Simulation summary

Task: estimate the HSE06-D3//r2SCAN+rVV10 result for pyrrole adsorbed on amorphous SiO2 with 4.1 Si-CH3 per nm² (adsorbed as the whole molecule, 0.69 per square nanometre) (remark: not checked against measurements; one small patch, and a learned potential made the glass).
Answer: adsorption energy (negative if bound) -0.76 eV